Simulation summary

compound	symmetry	method	work function φ [eV]
NiIrAs2Se2(010) slab	Pc, No. 7	r2SCAN meta-GGA	4.96